| compound | space group | case | method | remark | result |
|---|---|---|---|---|---|
| ordered MoSe<sub>0.5</sub>Te<sub>1.5</sub> | P3m1, no. 156 | neutral point defect v<sub>Te</sub> (site 2 of 6), 36-atom simulation cell, with respect to the elemental phases | rVV10 | - | E<sub>f</sub> 1.84 eV |
| BaO<sub>6</sub>Sb<sub>2</sub> | P-31m, no. 162 | point defect Y<sub>Ba</sub>, 1 out of 6 | PBE | - | substitutional energy 0.83 eV |
| GeS<sub>2</sub>Se<sub>2</sub>Sn | Pm, no. 6 | isolated sheet, 1-layer | PBE+D3(BJ) | doubtful | ionization potential (IP) 5.76 eV |
| AlGa<sub>3</sub>Mg<sub>2</sub>O<sub>8</sub> | Imm2, no. 44 | neutral point defect v<sub>Mg</sub>, 28 atoms per supercell | PW91 | - | net spin magnetization integrated over the cell 2 Bohr magnetons; maximum site-projected spin moment 0.368 Bohr magnetons |
| P<sub>2</sub>S<sub>6</sub>Sn | R3, no. 146 | isolated sheet, 1-layer | PBE+D3(BJ) | - | cleavage energy 0.29 J/m2 |
| BrRb(110) surface | Pm-3m, no. 221 | 16.8 Å thick film | LDA | - | ionization potential (IP) 5.44 eV |
| double perovskite Cl<sub>6</sub>Cs<sub>2</sub>InNa(110) surface | - | 11.1 Å thick film | PBEsol | - | ionization potential (IP) 6.84 eV |
| Au<sub>2</sub>CaCd | - | film with its surfaces parallel to the (110) planes, film thickness ~7 Å | LDA | doubtful | density of states within about 0.2 eV of the Fermi energy 0.428 states/eV per atom |